monoclinic HfO$_{2}$ in P2$_{1}$/c, point defect As$_\text{Hf}$, spin magnetic moments of 0 and 1 μB in charge states -3 and -4, respectively
functional: r2SCAN
remark: one charge is never the lowest (negative U); the same atoms are lower as another defect; a lower electronic state was found; it has rearranged away from the named sites; other motions may carry the capture; one vibration describes it poorly; one charge would lose its carrier to a band; the host also self-traps holes; from an extrapolated curve; such barriers missed their lab check, and real ones can be far lower
Marcus capture barrier (hole capture at charge -4): 0.31 eV